DFT results

crystal  space group  case  measured  functional  remark  bulk modulus [GPa]
EuLiTeH  P4/nmm, no. 129  -  -  r2SCAN  -  36
CuAgP2N4  I-4, no. 82  superlattice, 1/1 stacking  -  PET-OMat-S+D3(BJ) (machine-learned potential)  -  191
Cs4Cd4P2BiSb  P4mm, no. 99  superlattice, 1/1 stacking  -  PET-OMat-S (machine-learned potential)  -  14
Ni2Pd2Au  Pmmn, no. 59  superlattice, 2/2 stacking  -  MACE-MPA-0 (machine-learned potential)  -  155
Ag2PbSe3  Cmc21, no. 36  -  -  MACE-MPA-0 (machine-learned potential)  -  42
NiGe2  Fm-3m, no. 225  -  -  HISS  -  129
CrMoP2  P-6m2, no. 187  superlattice, 2/2 stacking  -  HSE06  -  229
NbSeSH  R3m, no. 160  superlattice, 1/1 stacking  -  r2SCAN+D3(BJ)  -  58
YLu  P-3m1  2 + 2 superlattice  -  PBEsol  -  46
MgHfZrIn  Pmmm, no. 47  superlattice, 2/2 stacking  -  PET-OMAD-S (machine-learned potential)  -  82
AgCu2  Cmcm, no. 63  -  -  MACE-MPA-0 (machine-learned potential)  -  110
WBC  P2/m, no. 10  superlattice, 1/1 stacking  -  PBEsol  -  363
wurtzite MgO  -  -  MgO (periclase, Fm-3m): bulk modulus 162.8 GPa (298 K, adiabatic, Voigt-Reuss-Hill average)  PET-OMat-S+D3(BJ) (machine-learned potential)  -  114
CrFeIrPt  Pmm2, no. 25  superlattice, 1/1 stacking  -  MACE-MPA-0 (machine-learned potential)  not the ground state  205
CrMoAs4  P-3m1, no. 164  superlattice, 2/2 stacking  -  PBEsol  -  112
Pt3Rh3Mg4In2  P4/mmm, no. 123  superlattice, 1/1 stacking  -  PET-OMat-S (machine-learned potential)  -  124
NaCuMnTeSe  P3m1, no. 156  superlattice, 1/1 stacking  -  SevenNet-0 (machine-learned potential)  -  32
Rh2AlIn  Fm-3m  1 + 1 superlattice  -  MACE-MPA-0 (machine-learned potential)  -  166
OsRuAl4  P21/c, no. 14  superlattice, 2/2 stacking  -  PBEsol  -  182
Nb3TaTiMo2  R-3m, no. 166  superlattice, 2/2 stacking  -  PET-OMat-S (machine-learned potential)  -  180
CrCoGa  I4mm, no. 107  -  -  MACE-MPA-0 (machine-learned potential)  -  126
B8 AlAs  -  -  bulk modulus 73 GPa (NiAs type, high-pressure phase, extrapolated to zero pressure, EDXD)  PBEsol  -  90
Ni6MnBi  Fm-3m  1 + 1 superlattice  -  PET-OMat-S (machine-learned potential)  -  154
Ti2GaC  R3m, no. 160  -  -  SevenNet-0 (machine-learned potential)  -  145
SrAsH  R3m, no. 160  -  -  MACE-MPA-0 (machine-learned potential)  -  41
rock-salt InSb  -  -  InSb (zincblende, F-43m): bulk modulus 46 GPa  vdW-DF-cx  -  53
Zr2SnPt  C2/m, no. 12  superlattice, 2/2 stacking  -  PBEsol  -  127
Sr2AgHgBi2  P3m1, no. 156  superlattice, 1/1 stacking  -  PET-MAD-S 1.6 (machine-learned potential)  -  35
Ag2In2SeSTe2  R3m, no. 160  superlattice, 1/1 stacking  -  MACE-MPA-0 (machine-learned potential)  -  41
HfBiSb  Pma2  2 + 2 superlattice  -  r2SCAN  -  85
CsZnAs  P63/mmc, no. 194  -  -  PBEsol  -  33
AuIn  P63/mmc, no. 194  -  -  PBEsol  -  90